Computed values

* Co2AlSi2 [P-3m1, trigonal], Ga(Si), substitution level 1/18: PET-MAD-S 1.6 (machine-learned potential) substitution energy 0.53 eV
* ordered CdSe0.75Te0.25 [Pm, monoclinic], Cl(Se) (site 3 of 3), substitution level 1/12: r²SCAN+D3(BJ)-ATM (remark: doubtful: it includes the strain energy of another functional's geometry) substitution energy 0.50 eV
* MgLaRu2Ge2 [P4mm], Ag substituting for Ru, 1 in 8: r2SCAN substitution energy 1.65 eV
* Zr2Pd2InSb [I-42d, tetragonal], Cu(Pd), substitution level 1/8: PET-OMat-S (machine-learned potential) substitution energy 1.45 eV
* YbOs2Si2 [I4/mmm, tetragonal], Ge(Si), substitution level 1/10: PET-OMat-S (machine-learned potential) substitution energy 0.89 eV
* Mg6Ir2Ag [P-3m1, trigonal], Al(Mg) (next to 4 Ir and 10 Mg), substitution level 1/24: rev-vdW-DF2 (remark: doubtful: it includes the strain energy of another functional's geometry) substitution energy -0.17 eV
* CrPt4Cu3 [C2/m, monoclinic], Pd(Cu) (next to 4 Cr and 8 Pt), substitution level 1/12: MACE-MPA-0 (machine-learned potential) substitution energy 0.25 eV
* CaCu3Se3 [R-3, rhombohedral], Mg(Ca), substitution level 1/4: r²SCAN+rVV10 (remark: doubtful: it includes the strain energy of another functional's geometry) substitution energy 1.97 eV